Compound & System & Method & Interlayer binding energy E$_{b}$ of the two sheets [J/m2] \\
\hline
SnHgSe2 & sheet, two layers, parallel, Se over Sn & rVV10 & 0.361 \\